DFT results

Crystal, System, Theory, Remark, Result
a-C:H network whose H atomic fraction is 36% (represented by C96H54), "one H2O molecule, at the bottleneck of one cell, ring of 28 C atoms, centered 1.41 Å from the nearest atom of the unperturbed glass, shortest H–C distance 1.91 Å", transition-state theory on r2SCAN+rVV10, "not checked against measurements; the glass is a bond-switching model; for the intact gas, which may also react with the glass; uncertain by an order of magnitude or more; a real film may be far more permeable", "log₁₀[P/(mol m⁻¹ s⁻¹ Pa⁻¹)] (that cell, dilute gas, 200 °C) -25.9; log₁₀[P/(mol m⁻¹ s⁻¹ Pa⁻¹)] (that cell, dilute gas, 400 °C) -22.6"
amorphous SiOCN with 11 at.% H (Si40O40N18C10H14 model), "one CO2 molecule, at one cell's bottleneck, in a ring of 8 Si, 2 C, 1 N and 5 O atoms, centred 1.86 Å from the nearest atom of the undisturbed glass, closest contact C to H 2.35 Å", transition-state theory on r2SCAN+rVV10, "not checked against measurements; the glass is a bond-switching model; may hold only below about 10^3 Pa; for the intact gas, which may also react with the glass; uncertain by an order of magnitude or more; a real film may be far more permeable", "log₁₀[P/(mol m⁻¹ s⁻¹ Pa⁻¹)] (that cell, dilute gas, 25 °C) -34.1"
amorphous organosilicate dielectric (SiCOH) averaging 0.67 methyl groups per silicon atom (simulated as Si27C18O45H54), one Cl2 molecule, transition-state theory on PBE0-D3(BJ) on r2SCAN+rVV10 geometries, "not checked against measurements; the glass is a bond-switching model; for the intact gas, which may also react with the glass; uncertain by an order of magnitude or more; a real film may be far more permeable; in some cells a lower path may be missing, or the top is approximate, as no saddle converged, or what the saddle joins is unconfirmed", "dilute-gas permeability at 200 °C (log10 of the value in mol/(m s Pa), median of 5 cells) -20.1; dilute-gas permeability at 400 °C (log10 of the value in mol/(m s Pa), median of 5 cells) -18.7"
SiO2 glass of ordinary density modelled by the bond-switching method, one CO2 molecule, transition-state theory on r2SCAN on r2SCAN+rVV10 geometries, not checked against measurements; the glass is a bond-switching model; may hold only below about 10^4 Pa; uncertain by an order of magnitude or more; a real film may be far more permeable, "dilute-gas permeability at 25 °C (log10 of the value in mol/(m s Pa), median of 5 cells) -32.6"
"SiO2 (amorphous, Si:OH = 6:1, model formula Si36O75H6)", "one Ne atom, in the ring of 12 Si and 12 O forming one cell's limiting constriction, whose centre lies 2.45 Å from the nearest atom of the undistorted network, shortest contact 2.58 Å for Ne···O", transition-state theory on r2SCAN+rVV10, not checked against measurements; the glass is a bond-switching model; uncertain by an order of magnitude or more; a real film may be far more permeable, "log₁₀[P/(mol m⁻¹ s⁻¹ Pa⁻¹)] (that cell, dilute gas, 25 °C) -14.2; log₁₀[P/(mol m⁻¹ s⁻¹ Pa⁻¹)] (that cell, dilute gas, 200 °C) -13.9; log₁₀[P/(mol m⁻¹ s⁻¹ Pa⁻¹)] (that cell, dilute gas, 400 °C) -13.8"
organosilicate glass (SiCOH) with 25% of its bridges as Si-CH2-Si (Si32C16O48H32 model), "one CO2 molecule, in the ring of 7 Si and 7 O atoms forming one cell's bottleneck, centred 2.45 Å from the nearest atom of the undisturbed network, closest approach 2.58 Å (O to H)", transition-state theory on r2SCAN+rVV10, not checked against measurements; the glass is a bond-switching model; uncertain by an order of magnitude or more; a real film may be far more permeable, "log₁₀[P/(mol m⁻¹ s⁻¹ Pa⁻¹)] (that cell, dilute gas, 200 °C) -17.0; log₁₀[P/(mol m⁻¹ s⁻¹ Pa⁻¹)] (that cell, dilute gas, 400 °C) -16.6"
amorphous SiBCN with 8 at.% H (Si28B24N54C8H10 model), one H2O molecule, transition-state theory on PBE0-D3(BJ) on r2SCAN+rVV10 geometries, "not checked against measurements; the glass is a bond-switching model; for the intact gas, which may also react with the glass; may be too low, as a cell with no path isn't counted; uncertain by an order of magnitude or more; a real film may be far more permeable; in some cells what the saddle joins is unconfirmed, or the barrier is only a lower bound for its path, or a lower path may be missing, or the gas only turns or shifts at the saddle", "dilute-gas permeability at 200 °C (log10 of the value in mol/(m s Pa), median of 4 cells) -19.2; dilute-gas permeability at 400 °C (log10 of the value in mol/(m s Pa), median of 4 cells) -18.1"
amorphous Si42C10O64 cell representing H-free SiOC with 9 at.% C, "one Xe atom, bottleneck of one cell, ring = 12 Si + 1 C + 11 O, d(bottleneck center–nearest atom) = 2.75 Å in the unperturbed host, guest–host d_min = 2.95 Å for Xe···O", transition-state theory on r2SCAN+rVV10, "not checked against measurements; the glass is a bond-switching model; the top is approximate, as no saddle converged; uncertain by an order of magnitude or more; a real film may be far more permeable", "log₁₀[P/(mol m⁻¹ s⁻¹ Pa⁻¹)] (that cell, dilute gas, 200 °C) -17.9; log₁₀[P/(mol m⁻¹ s⁻¹ Pa⁻¹)] (that cell, dilute gas, 400 °C) -16.8; log₁₀[P/(mol m⁻¹ s⁻¹ Pa⁻¹)] (that cell, dilute gas, 900 °C) -15.6"
Si22C22O33H66 supercell representing low-k OSG (SiCOH) with one terminal methyl per Si, "one triplet O2 molecule, single-cell bottleneck, center-to-nearest-atom distance 1.19 Å in the pristine glass, closest approach 2.53 Å between O and H", transition-state theory on r2SCAN+rVV10, "not checked against measurements; the glass is a bond-switching model; the search can miss sites where the gas takes an electron or reacts; what the saddle joins is unconfirmed; one of the path's saddles is unconfirmed, so the barrier may be too low; the top is approximate, as no saddle converged; uncertain by an order of magnitude or more; a real film may be far more permeable", "log₁₀[P/(mol m⁻¹ s⁻¹ Pa⁻¹)] (that cell, dilute gas, 25 °C) -16.0; log₁₀[P/(mol m⁻¹ s⁻¹ Pa⁻¹)] (that cell, dilute gas, 200 °C) -15.3; log₁₀[P/(mol m⁻¹ s⁻¹ Pa⁻¹)] (that cell, dilute gas, 400 °C) -14.8"
amorphous organosilicate dielectric (SiCOH) averaging 0.33 methyl groups per silicon atom (simulated as Si30C10O55H30), "one Cl2 molecule, single-cell bottleneck, center-to-nearest-atom distance 0.96 Å in the pristine glass, closest approach 2.58 Å between Cl and H", transition-state theory on r2SCAN+rVV10, not checked against measurements; the glass is a bond-switching model; a lower path may be missing; uncertain by an order of magnitude or more; a real film may be far more permeable, "log₁₀[P/(mol m⁻¹ s⁻¹ Pa⁻¹)] (that cell, dilute gas, 200 °C) -20.5; log₁₀[P/(mol m⁻¹ s⁻¹ Pa⁻¹)] (that cell, dilute gas, 400 °C) -19.0"
hydrogenated amorphous silicon nitride (SiN:H) with 20% H (modelled as Si44N62H26), one H2 molecule, transition-state theory on r2SCAN on r2SCAN+rVV10 geometries, not checked against measurements; the glass is a bond-switching model; uncertain by an order of magnitude or more; a real film may be far more permeable, "dilute-gas permeability at 25 °C (log10 of the value in mol/(m s Pa), median of 5 cells) -32.7; dilute-gas permeability at 200 °C (log10 of the value in mol/(m s Pa), median of 5 cells) -25.6; dilute-gas permeability at 400 °C (log10 of the value in mol/(m s Pa), median of 5 cells) -22.0"
hydrogenated amorphous silicon carbonitride (SiCN:H) with 39% H (modelled as Si36N22C28H54), one NH3 molecule, transition-state theory on r2SCAN+rVV10, not checked against measurements; the glass is a bond-switching model; uncertain by an order of magnitude or more; a real film may be far more permeable; in some cells a lower path may be missing, "dilute-gas permeability at 200 °C (log10 of the value in mol/(m s Pa), median of 5 cells) -18.3; dilute-gas permeability at 400 °C (log10 of the value in mol/(m s Pa), median of 5 cells) -17.4"
phosphosilicate glass with one P to eight Si (modelled as Si32P4O74), "one Kr atom, at one cell's bottleneck, centred 2.84 Å from the nearest atom of the undisturbed glass, closest contact Kr to O 3.00 Å", transition-state theory on r2SCAN+rVV10, not checked against measurements; the glass is a bond-switching model; bonds of the glass change; the gas only turns or shifts at the saddle; counted from a lower form of the glass; uncertain by an order of magnitude or more; a real film may be far more permeable, "log₁₀[P/(mol m⁻¹ s⁻¹ Pa⁻¹)] (that cell, dilute gas, 25 °C) -38.9; log₁₀[P/(mol m⁻¹ s⁻¹ Pa⁻¹)] (that cell, dilute gas, 200 °C) -29.8; log₁₀[P/(mol m⁻¹ s⁻¹ Pa⁻¹)] (that cell, dilute gas, 400 °C) -25.1; log₁₀[P/(mol m⁻¹ s⁻¹ Pa⁻¹)] (that cell, dilute gas, 900 °C) -20.4"
amorphous SiO_x network with stoichiometry x = 1.75 (represented by Si40O70), "one Ar atom, in the ring of 7 Si and 7 O forming one cell's limiting constriction, whose centre lies 1.89 Å from the nearest atom of the undistorted network, shortest contact 2.57 Å for Ar···O", transition-state theory on r2SCAN+rVV10, not checked against measurements; the glass is a bond-switching model; uncertain by an order of magnitude or more; a real film may be far more permeable, "log₁₀[P/(mol m⁻¹ s⁻¹ Pa⁻¹)] (that cell, dilute gas, 200 °C) -30.3; log₁₀[P/(mol m⁻¹ s⁻¹ Pa⁻¹)] (that cell, dilute gas, 400 °C) -25.4; log₁₀[P/(mol m⁻¹ s⁻¹ Pa⁻¹)] (that cell, dilute gas, 900 °C) -20.4"
fluorosilicate glass (SiOF) with 7% F (modelled as Si36F8O68), "one Ar atom, at one cell's bottleneck, in a ring of 7 Si and 7 O atoms, centred 2.01 Å from the nearest atom of the undisturbed glass, closest contact Ar to O 2.72 Å", transition-state theory on r2SCAN+rVV10, not checked against measurements; the glass is a bond-switching model; uncertain by an order of magnitude or more; a real film may be far more permeable, "log₁₀[P/(mol m⁻¹ s⁻¹ Pa⁻¹)] (that cell, dilute gas, 200 °C) -22.9; log₁₀[P/(mol m⁻¹ s⁻¹ Pa⁻¹)] (that cell, dilute gas, 400 °C) -20.3; log₁₀[P/(mol m⁻¹ s⁻¹ Pa⁻¹)] (that cell, dilute gas, 900 °C) -17.6"
hydrogenated amorphous silicon carbon nitride (SiCN:H) with 21 at.% H (model composition Si46N32C26H28), "one CH4 molecule, bottleneck of one simulation box, ring composition Si10C4N6, nearest atom of the unperturbed glass 1.18 Å from the center, minimum guest–host separation r(H···H) = 1.65 Å", transition-state theory on r2SCAN+rVV10, "not checked against measurements; the glass is a bond-switching model; for the intact gas, which may also react with the glass; uncertain by an order of magnitude or more; a real film may be far more permeable", "log₁₀[P/(mol m⁻¹ s⁻¹ Pa⁻¹)] (that cell, dilute gas, 25 °C) -67.1; log₁₀[P/(mol m⁻¹ s⁻¹ Pa⁻¹)] (that cell, dilute gas, 200 °C) -48.1; log₁₀[P/(mol m⁻¹ s⁻¹ Pa⁻¹)] (that cell, dilute gas, 400 °C) -38.5"
amorphous Si4O5N2, "one H2O molecule, at one cell's bottleneck, in a ring of 6 Si, 3 N and 3 O atoms, centred 1.77 Å from the nearest atom of the undisturbed glass, closest contact H to N 1.87 Å", transition-state theory on r2SCAN+rVV10, "not checked against measurements; a learned potential made the glass; for the intact gas, which may also react with the glass; uncertain by an order of magnitude or more; a real film may be far more permeable", "log₁₀[P/(mol m⁻¹ s⁻¹ Pa⁻¹)] (that cell, dilute gas, 200 °C) -20.9; log₁₀[P/(mol m⁻¹ s⁻¹ Pa⁻¹)] (that cell, dilute gas, 400 °C) -19.3; log₁₀[P/(mol m⁻¹ s⁻¹ Pa⁻¹)] (that cell, dilute gas, 900 °C) -17.4"
"BPSG (Si28B6P4O75 model, Si:B:P = 14:3:2)", one NO molecule, transition-state theory on rev-vdW-DF2 on r2SCAN+rVV10 geometries, not checked against measurements; the glass is a bond-switching model; the search can miss sites where the gas takes an electron or reacts; uncertain by an order of magnitude or more; a real film may be far more permeable, "dilute-gas permeability at 25 °C (log10 of the value in mol/(m s Pa), median of 5 cells) -26.1; dilute-gas permeability at 200 °C (log10 of the value in mol/(m s Pa), median of 5 cells) -22.0; dilute-gas permeability at 400 °C (log10 of the value in mol/(m s Pa), median of 5 cells) -19.9; dilute-gas permeability at 900 °C (log10 of the value in mol/(m s Pa), median of 5 cells) -17.6"
non-crystalline ZrO2, "one Kr atom, in the ring of 5 Zr and 5 O forming one cell's limiting constriction, whose centre lies 1.12 Å from the nearest atom of the undistorted network, shortest contact 2.48 Å for Kr···O", transition-state theory on r2SCAN+rVV10, "not checked against measurements; a learned potential made the glass; bonds of the glass change; one of the path's saddles is unconfirmed, so the barrier may be too low; a lower path may be missing; uncertain by an order of magnitude or more; a real film may be far more permeable", "log₁₀[P/(mol m⁻¹ s⁻¹ Pa⁻¹)] (that cell, dilute gas, 25 °C) -115.0; log₁₀[P/(mol m⁻¹ s⁻¹ Pa⁻¹)] (that cell, dilute gas, 200 °C) -77.9; log₁₀[P/(mol m⁻¹ s⁻¹ Pa⁻¹)] (that cell, dilute gas, 400 °C) -59.1"